Computed values

## SrPd2P2 [I4/mmm]
PBEsol results
density of states within about 0.2 eV of the Fermi level: 0.371 states/eV per atom

## half-Heusler ScAuSn
r2SCAN results
remark: doubtful: it includes the strain energy of another functional's geometry
formation energy: -0.9 eV/atom